- the reaction CH3C(CH3)CHC(CH3)CH3* → Hdmpd* + H* on Ru(10-11), Hdmpd: 2,4-dimethyl-1,3-pentadiene: harmonic transition-state theory on RPBE//rev-vdW-DF2 log10 of the forward rate coefficient in s⁻¹ at 200 °C 13.0, log10 of the forward rate coefficient in s⁻¹ at 300 °C 13.1, log10 of the forward rate coefficient in s⁻¹ at 400 °C 13.1, log10 k_b (s⁻¹ per site, unit coverages) at 300 °C 4.2
- reaction CO* → C* + O* on Si-terminated hexagonal MoSi2(10-11): harmonic transition-state theory on rev-vdW-DF2 (remark: this method missed its lab check on barriers) log10 of the forward rate coefficient in s⁻¹ at 200 °C 0.6, log10 of the forward rate coefficient in s⁻¹ at 300 °C 2.5, log10 of the forward rate coefficient in s⁻¹ at 400 °C 3.9, log10 k_b (s⁻¹ per site, unit coverages) at 300 °C -3.5, log10 of the reactive sticking probability at 300 °C -1.7